Simulation summary

Crystal & Case & Method & Remark & Result \\
\hline
monolayer WSSe (Se-W-S from bottom to top) on monolayer MoSe2 with AbA BcB stacking & sites lettered from the bottom, anions in capitals, strained to a common lattice & rev-vdW-DF2 & not checked against measurements & ΔV (top vacuum − bottom vacuum) -722.9 mV; interlayer shear frequency ωS in the rigid-layer model 16.3 cm⁻¹; rigid-layer LBM frequency 28.1 cm⁻¹ \\
a bilayer of WSSe (S-W-Se from the bottom) on MoSSe (S-Mo-Se from the bottom) midway between AbA BaB and AbA CbC stacking & sites lettered from the bottom, anions in capitals, strained to a common lattice & optB86b-vdW & not checked against measurements & ΔV (top vacuum − bottom vacuum) 1420.9 mV \\